Simulation summary

C₁₇H₁₆N₄ [Pc, monoclinic] by r2SCAN+rVV10 -> dNN(C–H) 1.08 Å, dNN(C–N) 1.16 Å, shortest C–C distance 1.37 Å
Sc4V2Ge3C3 [C2/c] by r2SCAN -> dNN(V–C) 2.01 Å, dNN(Sc–C) 2.27 Å, shortest Ge–Ge distance 2.60 Å
Li4BeF6 [Cc] by r2SCAN -> dNN(Be–F) 1.53 Å, dNN(Li–F) 1.84 Å
TaRh₆Ir [P4/mmm, tetragonal] by r2SCAN -> shortest Rh–Rh distance 2.69 Å, dNN(Rh–Ir) 2.71 Å, dNN(Ta–Rh) 2.72 Å
BaLa2F8 [C2/m] by r2SCAN -> dNN(La–F) 2.35 Å, dNN(Ba–F) 2.64 Å
YPdPtIn [P-3m1, trigonal] by r2SCAN -> dNN(Pd–In) 2.74 Å, dNN(Pt–In) 2.76 Å, dNN(Y–Pt) 2.96 Å
Y₃ScAl₈ [P3m1, trigonal] by r2SCAN -> shortest Al–Al distance 2.68 Å, dNN(Sc–Al) 3.18 Å, dNN(Y–Al) 3.20 Å
Bi₃MoO₇ [C2, monoclinic] by r2SCAN+U -> dNN(Mo–O) 1.77 Å, dNN(Bi–O) 2.18 Å
Li₅AlCl₈ [Cmmm, orthorhombic] by r2SCAN -> dNN(Al–Cl) 2.33 Å, dNN(Li–Cl) 2.47 Å
Tl₅Al₃Se₈ [P-42m, tetragonal] by r2SCAN+rVV10 -> dNN(Al–Se) 2.42 Å, dNN(Tl–Se) 2.66 Å, shortest Tl–Tl distance 3.26 Å
Ce₂CuMnS₅ [Cmc2₁, orthorhombic] by r2SCAN -> dNN(Cu–S) 2.25 Å, dNN(Mn–S) 2.48 Å, dNN(Ce–S) 2.85 Å
Y2Cu4GaSi3 [P-4m2] by r2SCAN -> dNN(Cu–Si) 2.32 Å, dNN(Cu–Ga) 2.43 Å, dNN(Y–Si) 3.02 Å
Zn₃AsBr₃ [Pm, monoclinic] by r2SCAN+rVV10 -> dNN(Zn–As) 2.34 Å, dNN(Zn–Br) 2.43 Å
CuAsO₂ [C2, monoclinic] by r2SCAN -> dNN(As–O) 1.71 Å, dNN(Cu–O) 2.01 Å
Ba₂TiTaS₆ [R-3m, rhombohedral] by r2SCAN -> dNN(Ti–S) 2.39 Å, dNN(Ta–S) 2.43 Å, dNN(Ba–S) 3.38 Å
Cs2OsBr5Cl [I4mm] by r2SCAN+rVV10 -> dNN(Os–Cl) 2.32 Å, dNN(Os–Br) 2.47 Å, dNN(Cs–Br) 3.71 Å
KGdSiSe₄ [P2₁, monoclinic] by r2SCAN+rVV10 -> dNN(Si–Se) 2.24 Å, dNN(Gd–Se) 2.92 Å, dNN(K–Se) 3.29 Å
BiMgIO₆ [P312, trigonal] by r2SCAN -> dNN(I–O) 1.89 Å, dNN(Mg–O) 2.06 Å, dNN(Bi–O) 2.38 Å
HfPt₉Al₂ [P4/mmm, tetragonal] by r2SCAN -> dNN(Pt–Al) 2.72 Å, shortest Pt–Pt distance 2.75 Å, dNN(Hf–Pt) 2.78 Å
Ag2Ge3Te4 [C2/m] by r2SCAN+rVV10 -> dNN(Ge–Te) 2.75 Å, shortest Ag–Ag distance 2.78 Å, dNN(Ag–Te) 2.82 Å
BaFeRuP₂ [I-4m2, tetragonal] by r2SCAN -> dNN(Fe–P) 2.30 Å, dNN(Ru–P) 2.30 Å, dNN(Ba–P) 3.39 Å
Fe₃Rh [Fm-3m, cubic] by r2SCAN -> shortest Fe–Fe distance 2.54 Å, dNN(Fe–Rh) 2.54 Å
K₂PdH₂F₈ [P2₁/c, monoclinic] by r2SCAN -> dNN(H–F) 0.96 Å, dNN(Pd–F) 1.91 Å, dNN(K–F) 2.65 Å
potassium thorium phosphate [C2/c, monoclinic] by r2SCAN -> dNN(P–O) 1.52 Å, dNN(Th–O) 2.35 Å, dNN(K–O) 2.77 Å